Simulation summary

rock-salt YAs | HSE06 (remark: without LO-TO splitting) | maximum zone-center phonon frequency (no LO-TO splitting) 177 cm⁻¹